We ran vdW-DF-cx on SrH2GeO4 [No. 122] and found that its mean electron effective mass is 0.42 m_e.
When Ti2S3O [No. 38] (ε = +1.6% along [010], all other strain components zero) is calculated with DFT (r2SCAN), the density of states at the Fermi level is 0.064 states/eV per atom.